DFT results

Compound; Space group; Case; Theory; Remark; Result
monoclinic Ba4PtP; P2/m, monoclinic; -1% biaxial strain in the (010) plane; rSCAN; -; near-Fermi-level density of states (DOS, window half-width ≈ 0.2 eV) 0.636 states/eV per atom
rhombohedral TiAs2S6; R3, rhombohedral; -0.75% biaxial strain in the (0001) plane; HSE06+D3; -; lowest optical phonon frequency at Γ (imaginary shown as negative) 96.22 cm-1
orthorhombic MnPt2; Immm, orthorhombic; -; HSE06; not the ground state; lowest optical phonon frequency at Γ (imaginary shown as negative) 81.32 cm-1
Heusler TaNi2Ga; -; -; HSE12s; -; theoretical electronic band gap 0.0 eV
orthorhombic CuRh2Al4; Cmmm, orthorhombic; -; r2SCAN; -; mean atomic volume 14 Å³ per atom
cubic RuPdZnGa; F-43m, cubic; -; HSE06; doubtful: it includes the strain energy of another functional's geometry; formation energy from the elements -0.5 eV/atom
tetragonal PdCu2Ag; P4/mmm, tetragonal; -; r2SCAN; -; bulk modulus B0 149 GPa
tetragonal Sc4Zr2In2ON; I4/mmm, tetragonal; -; HSE06; -; formation energy from the elements -1.3 eV/atom
orthorhombic ordered Sn0.25Ge0.75; Cmcm, orthorhombic; -; PET-MAD-S 1.6 (machine-learned potential); -; formation energy from the elements 0.0 eV/atom
Zn2SnTe2Se2; P2; -; r2SCAN; -; lowest optical phonon frequency at Γ (imaginary shown as negative) 55.70 cm-1
tetragonal ordered Mg0.5Zn0.5O; P-4m2, tetragonal; -; PET-OMAD-S (machine-learned potential); -; mean atomic volume 12 Å³ per atom
TiSe3; Cmcm; -; rev-vdW-DF2; doubtful: it includes the strain energy of another functional's geometry; formation energy from the elements -0.8 eV/atom
orthorhombic ordered K0.75Rb0.25ClF; Amm2, orthorhombic; -; HSE06; -; theoretical electronic band gap 4.6 eV
monoclinic ordered Hg0.25Zn0.75S0.5Se0.5; Pm, monoclinic; -; MACE-MPA-0 (machine-learned potential); -; "Hill shear modulus 23.18 GPa; VRH-averaged elastic modulus E 61.36 GPa; Hill-averaged Poisson ratio 0.324; longitudinal wave speed cL in a polycrystal 4.041 km/s; polycrystalline transverse sound velocity 2.064 km/s; Debye temperature from elastic wave velocities 240.0 K"
monoclinic ordered LaCN2I0.5Br0.5; Pm, monoclinic; -; PBEsol; -; "⟨ε∞⟩ 5.668; n_avg (long-wavelength limit, mean over directions) 2.381"
tetragonal NiPdO2; I4122, tetragonal; -; r2SCAN; -; formation energy from the elements -0.8 eV/atom
BaAuGe; P-6m2; -; r2SCAN; -; "near-Fermi-level density of states (DOS, window half-width ≈ 0.2 eV) 0.786 states/eV per atom; average band velocity magnitude at EF 3.830 10⁵ m/s"
tetragonal LaTaSi; P4/nmm, tetragonal; -; HSE06; doubtful; near-Fermi-level density of states (DOS, window half-width ≈ 0.2 eV) 0.475 states/eV per atom
rhombohedral SiCl3; R-3, rhombohedral; -; RS-DDH; -; theoretical smallest direct gap 8.566 eV
trigonal Sn2GeSe3; P3m1, trigonal; -1.6% biaxial strain in the (11-20) plane; PBEsol; -; lowest optical phonon frequency at Γ (imaginary shown as negative) -29.40 cm-1
Heusler Co2MnGa; Fm-3m, cubic; +1% biaxial strain in the (111) plane; HSE06; doubtful; mean atomic volume 14 Å³ per atom
tetragonal BeZn2HgTe4; P-42m, tetragonal; -; PET-OMat-S (machine-learned potential); -; formation energy from the elements -0.3 eV/atom
orthorhombic PdSbAs; Pmn21, orthorhombic; -0.8% biaxial strain in the (001) plane; SevenNet-0 (machine-learned potential); doubtful: it relaxed to a cell whose proportions differ from the given one's by over 8%; "energy relative to the unstrained structure 0.622 meV/atom; direction-averaged in-plane stress σip (positive for tension) -0.550 GPa"
orthorhombic Nb2Al; Fmmm, orthorhombic; -; PBEsol; -; "near-Fermi-level density of states (DOS, window half-width ≈ 0.2 eV) 0.803 states/eV per atom; average band velocity magnitude at EF 4.277 10⁵ m/s; direction-averaged ωp 5.532 eV; bulk resistivity × MFP, directional mean 8.866 10⁻¹⁶ Ω m²"